Calculated properties

HSE06 ΔSCF on r²SCAN geometries run on monoclinic HfO₂ (space group P2₁/c), S substituting for O next to C substituting for O (S_{O}–C_{O}), charge 0, on the O site with 3 Hf at 2.04 to 2.14 Å and the O site with 4 Hf at 2.14 to 2.25 Å, atom: S with 1 C at 1.82 Å and 6 Hf at 2.51 to 3.04 Å, part of the defect (remark: such values missed their lab check, which had only other elements) finished: ΔEB(S 2p) relative to S_O (q = 0) = 1.63 eV
r²SCAN ΔSCF run on 2H-WS₂, N substituting for S next to N substituting for S (N_{S}–N_{S}), 2H polytype, at the measured lattice, charge 0, atom: S with 3 W at 2.42 to 2.45 Å and 1 N at 2.71 Å, 2.7 Å from the defect (remark: such values missed their lab check, which had only other elements) finished: binding-energy shift of the S 2p photoemission peak from its position in the defect-free material = -0.34 eV, initial-state contribution to the S 2p core-level shift relative to the perfect crystal = -0.25 eV, final-state contribution to the S 2p core-level shift relative to the perfect crystal = -0.09 eV
HSE06 ΔSCF on r²SCAN geometries run on 2H-MoS2 (space group P63/mmc), F on S's site, 2H polytype, at the measured lattice, charge -1, atom: S with 3 Mo at 2.39 to 2.43 Å, 3.5 Å from the defect (remark: such values missed their lab check, which had only other elements) finished: binding-energy shift of the S 2p photoemission peak from its position in the defect-free material = -0.59 eV
PBEsol ΔSCF on r²SCAN geometries run on alpha-quartz SiO₂, S substituting for O next to N substituting for O (S_{O}–N_{O}), charge +1, atom: S with 1 N at 1.74 Å and 2 Si at 2.19 to 2.29 Å, part of the defect (remark: such values missed their lab check, which had only other elements) finished: ΔEB(S 2p) relative to S_O (q = 0) = 3.50 eV
r²SCAN ΔSCF run on diamond cubic Si (space group Fd-3m), Ge on Si's site next to S on Si's site, charge 0, atom: S with 3 Si at 2.36 to 2.39 Å and 1 Ge at 2.77 Å, part of the defect (remark: such values missed their lab check, which had only other elements; one k-point can split like atoms by about 0.3 eV; less sure, as charge may have moved towards the hole) finished: ΔEB(S 2p) relative to S_Si (q = 0) = -0.09 eV, final-state component of the S 2p CLS (vs. S_Si with q = 0) = 0.05 eV